First-principles data

- Zn2Ti2SnO7 (Cmc21): r2SCAN meta-GGA NN Ti–O separation 1.77 Å, NN Zn–O separation 1.94 Å, NN Sn–O separation 2.17 Å
- Rh5Zn (No. 65): r2SCAN meta-GGA V/N 14 Å3/atom
- Cu2HfTeSeS (No. 12): r2SCAN shifted to the HSE06 gap refractive index n along [010] at λ = 589 nm 3.25, refractive index at 589 nm nearly normal to the bc plane 3.30, n(589 nm) at 3° from c 3.70
- Ti4Nb5In2 (No. 12): r2SCAN meta-GGA ρλ product along the least favorable axis 29.6 ×10⁻¹⁶ Ω m²